First-principles data

amorphous La0.9Sc0.1O1.09N0.27 on 4H-SiC by r2SCAN with hybrid band edges (remark: a learned potential made the glass) => valence band offset of 4H-SiC with respect to La0.9Sc0.1O1.09N0.27 0.322 eV
crystalline MoZr on amorphous Al2O3 with 4.5 O/nm² between them by r2SCAN with HSE06 band edges (remark: a learned potential made the glass; doubtful) => p-type barrier height 4.716 eV
interface between crystalline W3TiN4 and ZrO2, interfacial oxygen 2 nm⁻² by r2SCAN with HSE06 band edges (remark: a learned potential made the glass; doubtful) => p-type barrier height 4.012 eV
interface between crystalline ScTa and ZrO2, interfacial oxygen 4.5 nm⁻² by r2SCAN with HSE06 band edges (remark: a learned potential made the glass; doubtful) => p-type barrier height 4.319 eV
interface between crystalline PtRu and HfO2, interfacial oxygen 2 nm⁻² by r2SCAN with HSE06 band edges (remark: a learned potential made the glass; doubtful) => p-type barrier height 2.705 eV
interface between NiSc and HfO2 by r2SCAN with HSE06 band edges (remark: a learned potential made the glass; doubtful) => p-type barrier height 4.495 eV
interface between crystalline NbAlC2 and HfO2, interfacial oxygen 2 nm⁻² by r2SCAN with HSE06 band edges (remark: a learned potential made the glass; doubtful) => p-type barrier height 4.299 eV
interface between largely disordered Sr3Ir and HfO2 by r2SCAN with HSE06 band edges (remark: a learned potential made the glass; doubtful) => p-type barrier height 4.522 eV